Calculated properties

Crystal & Space group & System & Theory & Remark & Specific surface energy [J m⁻²] \\
\hline
NaCd$_4$BiAs$_4$(201) slab & P2/m & - & r2SCAN+rVV10 & - & 0.5 \\
NiAs-type CrTe(20$\bar{2}$1) slab & - & - & r2SCAN meta-GGA & - & 0.5 \\
ZnThO$_3$(100) slab & Pnma & - & r2SCAN meta-GGA & - & 1.1 \\
Nb$_6$Mn$_6$ZnGaSi$_4$(40$\bar{1}$) slab & C2/m & - & r2SCAN meta-GGA & - & 2.1 \\
Mo$_2$O$_3$(332) slab & Ia$\bar{3}$ & - & r2SCAN+U & - & 1.4 \\
ThMn2GaGe & I4mm & (112) surface & r2SCAN meta-GGA & - & 1.4 \\
FeMoCl$_6$(11$\bar{2}$1) slab & P$\bar{6}$2m & - & r2SCAN+U+rVV10 & may be polar & 0.2 \\
Ag$_2$GaIO$_6$(10$\bar{1}$1) slab & R$\bar{3}$ & - & r2SCAN+rVV10 & - & 0.9 \\